wurtzite GaN [P63mc], Co on Ga's site, charge -1, spin 3/2, about C3v symmetry, nucleus: Ga with 4 N at 1.91 to 1.97 Å, 3.17 Å from the atom with the most spin, mean of 3 alike / r²SCAN on HSE06 geometries / e²qQ/h for ⁶⁹Ga -12.7 MHz / N↑ − N↓ in the atom's Voronoi cell 0.004 electrons